At the PBEsol ΔSCF on r2SCAN+rVV10 geometries level, a surface Mo atom (bonded to 2 O and 10 Mo, and to Mo of the adsorbate; 1.1 Å below the adsorbate-free surface's top heavy atom) beside reacted Mo(C6H6)2 (split into C6H6Mo (on Mo and O) and C6H6 (with no bond to the surface)) on Mo(110), with half a layer of O in threefold hollows (2×1) (coverage 0.89 per nm²) (remark: its lab check passed, but had no case like this; other products may be lower) shows a binding energy of the Mo 3d5/2 photoemission line (zero at the Fermi level, calibrated using one measured line) of 228.08 eV and a Mo 3d5/2 binding energy shift relative to the substrate peak of 0.18 eV.